NH4La(C2O4)2 (P2_1/c) was studied in r²SCAN+rVV10, where its hole mass (at 5° from [101]) equals 3.0 m_e, its hole mass (at 26° from the normal to the bc plane) equals 9.7 m_e and its hole mass (along b) equals 10 m_e.

Within DFT-r2SCAN, Ca3PtP2 (Pnma) is found to have a hole mass (along b) of 0.18 m_e, a hole mass (along a) of 2.3 m_e and a hole mass (along c) of 13 m_e.

Pm2O3 (P-3m1) was studied in DFT-r2SCAN, where its hole mass (in the ab plane) equals 2.4 m_e and its hole mass (along c) equals 1.1 m_e.

Y3Ag3ZrTe8 (R-3m) was studied in r²SCAN+rVV10, where its hole mass (in the ab plane) equals 0.23 m_e and its hole mass (along c) equals 0.90 m_e.

RbNa2RhH6 (P-3m1) was studied in DFT-r2SCAN, where its hole mass (in the ab plane) equals 30 m_e and its hole mass (along c) equals 13 m_e.

Within DFT-r2SCAN, LaCu2InO4 (P-3m1) is found to have a hole mass (in the ab plane) of 2.4 m_e and a hole mass (along c) of 19 m_e.

Within DFT-r2SCAN, Ca2NiH4 (C2/c) is found to have a hole mass (along [10−1]) of 1.5 m_e, a hole mass (at 20° from the normal to the ab plane) of 10 m_e and a hole mass (along b) of 11 m_e.

Within r²SCAN+U+rVV10, CsPbCrCl6 (P312) is found to have a hole mass (in the ab plane) of 46 m_e.